First-principles data

K3TbBi2Te6 in C2/m / r2SCAN+rVV10 / E$_f$: -1.04 eV/atom
HoI$_3$O$_9$ in No. 14 / r2SCAN / d$_{NN}$(I–O): 1.80 Å / d$_{NN}$(Ho–O): 2.28 Å
AlInLaZn$_2$ in No. 119 / r2SCAN / C$_{11}$: 132 GPa / C$_{12}$: 32.1 GPa / C$_{13}$: 56.2 GPa / C$_{33}$: 124 GPa / C$_{44}$: 61.8 GPa / C$_{66}$: 51.6 GPa
La3Y5O12 in P1 / r2SCAN / C$_{24}$: 0.7 GPa / C$_{25}$: 0.8 GPa / C$_{26}$: -7.7 GPa / C$_{34}$: 1.8 GPa / C$_{35}$: 1.0 GPa / C$_{36}$: 7.5 GPa
CoI$_2$O$_6$ in No. 4 / r2SCAN shifted to the HSE06 gap / direct absorption onset at α = 1 μm⁻¹: 3.81 eV / theoretical E$_{onset}$ − E$_g$: 0.12 eV / direct absorption onset at α = 10 μm⁻¹: 5.32 eV / linear absorption coefficient (direct transitions, 589 nm): 0.00 per μm / theoretical maximum power conversion efficiency of a 0.5 μm thick solar cell from direct absorption: 0.3 %
CrAl6 in Cmcm / r2SCAN / average Bader charge of Cr: -2.25 e / average Bader charge of Al: 0.38 e
BeCsHoS$_3$ in No. 63 / HSE06 (remark: 4f levels left out) / theoretical VBM–CBM gap: 3.51 eV
AtGdSe in No. 59 / r2SCAN+rVV10 / E$_f$: -1.78 eV/atom